HSE06 predicts that Sr₂GeTe₂Se₂ (#11) has a calculated smallest direct band-gap energy Eg,dir of 1.26 eV.
r2SCAN predicts that Al₅Hf₂Mg (#55) has a ΔEf of -0.36 eV per atom.
r2SCAN gives Pt₄Pd₅ (#139) a net magnetization of 0.00 μ_B/atom.
r2SCAN gives a (110)-oriented FeMnP₂ surface (#26) a vacuum work function of 5.17 eV.